DFT results

When SiGe (F-43m) with Sb on 3.7% of the Si sites (8.7×10²⁰ cm⁻³) (ordered alloy, periodic array of neutral dopants, at the undoped r2SCAN lattice, no spin-orbit coupling) is calculated with TASK on r2SCAN geometries (remark: not checked against measurements), the L-valley energy relative to the conduction band minimum in the undoped host is 0.541 eV and the conduction valley shift (EL − Ec)_doped − (EL − Ec)_undoped is -0.003 eV. We ran HSE06 on r2SCAN geometries on SiGe (F-43m) with Sn on 3.7% of the Ge sites (8.7×10²⁰ cm⁻³) (ordered alloy, periodic array of neutral dopants, at the undoped r2SCAN lattice, no spin-orbit coupling) (remark: not checked against measurements) and found that its L-valley energy relative to the conduction band minimum in the undoped host is 0.430 eV and its conduction valley shift (EL − Ec)_doped − (EL − Ec)_undoped is 0.017 eV. We ran HSE06 on r2SCAN geometries on GaAs (space group F-43m) doped with 6.9×10²⁰ cm⁻³ Be occupying 3.12% of the Ga sublattice (periodically repeated neutral dopants, lattice constants fixed at the undoped r2SCAN values, no SOC) (remark: not checked against measurements) and found that its L-valley energy relative to the conduction band minimum in the undoped host is 0.411 eV and its conduction valley shift (EL − Ec)_doped − (EL − Ec)_undoped is -0.016 eV. We ran TASK on r2SCAN geometries on SiGe (space group F-43m) doped with 7.3×10²⁰ cm⁻³ P occupying 3.12% of the Ge sublattice (chemically ordered alloy, periodic neutral impurities, r2SCAN lattice of the undoped host, spin-orbit coupling neglected) (remark: not checked against measurements) and found that its L-valley energy relative to the conduction band minimum in the undoped host is 0.541 eV and its conduction valley shift (EL − Ec)_doped − (EL − Ec)_undoped is 0.010 eV.